First-principles data

According to r²SCAN+rVV10, the reaction GaMe3 → GaMe2* + Me* (dissociative adsorption) on bare monoclinic-phase HfO₂(1̄11) (A_cell = 1.31 nm²) (remark: the saddle may be that of another motion) has a ZPE(TS) − ZPE(adsorbed reactants) of -0.03 eV and a zero-point energy correction to the transition-state energy relative to the separated reactants of -0.02 eV. At the r²SCAN+rVV10 level, the etch step (*O)3Si(OH) + HF(g) + HF(g) → (*O)3SiF + HF(g) + H2O(g) (HF replacing OH, with a second HF as the proton's relay) on amorphous SiO₂ with a surface OH concentration of 4.1 × 10¹⁴ cm⁻² (Si site with initial Si–O bond lengths of 1.59, 1.61, 1.64 and 1.65 Å, cell area 1.45 nm²) (remark: one patch of a glass that a learned potential made; one site of one small amorphous model; the surface is metastable, as it has a lower form) shows a ZPVE correction to the activation barrier from the adsorbed state of 0.00 eV, a zero-point energy correction to the transition-state energy, relative to the separated reactants of 0.16 eV, a ZPE correction to ΔE_coads of both molecules before reaction of 0.17 eV and a zero-point contribution to the reaction energy with reactants and products both at infinite separation of 0.00 eV.